DFT results

In the lab, CsH (Fm-3m) shows a band gap of 4.4 eV (at zero pressure). With r²SCANh, we obtain for a neutral Cs monovacancy in CsH (No. 187) (calculated in a cell of 36 atoms) a calculated widest band gap in the vicinity of the Fermi level of 3.375 eV and a max. atomic spin moment ms of 0.029 Bohr magnetons.

Calculations on the (010) surface of Pd4Au3 (Immm) (3.9 Å film) with DFT (PBEsol) yield a work function of 5.34 eV.

Calculations on Ti3Ir2Zn3 (No. 189) with DFT (PBEsol) yield a volume per atom of 15.3 Å³/atom.

Calculations on Rh2MoO6 (No. 136) with DFT (r2SCAN) yield a density of electronic states g(E) within roughly 0.4 eV on either side of the Fermi level of 0.333 states/eV per atom.

With rev-vdW-DF2, we obtain for Bi4Se3SCl4 (Pm) an E_f of -0.75 eV per atom.

With DFT (PBEsol), we obtain for the (111) facet of Ti6Sn2O (No. 225) (film 9.5 angstroms in thickness) a calculated band-gap energy of 0.00 eV.

With DFT (r2SCAN), we obtain for the (11-20) facet of LaPtSbO6 (No. 149) (film 7.9 angstroms in thickness) an ionization energy of 6.15 eV.

With TASK, we obtain for a neutral Cs interstitial in Cs3Ag3P2 (R-3m) (32-atom cell) a calculated widest band gap in the vicinity of the Fermi level of 2.111 eV and a calculated energy separation between the highest filled and lowest empty states of 0.000 eV.